| crystal | case | functional | remark | +2/+1 CTL referenced to the VBM of amorphous ZrO2 [eV] |
|---|---|---|---|---|
| oxygen vacancy near the a-ZrO2/a-Al2O3 interface | a-Al2O3 side, 2.0 Å from interface 2, local coordination 3 Al + 1 Zr | DFT (r2SCAN) | one site in one model; a metastable level in HSE06; includes a wider rearrangement of the stack; not converged with the cell's size; a lower structure may be missing; the same calculation in HSE06 missed its lab check | 3.81 |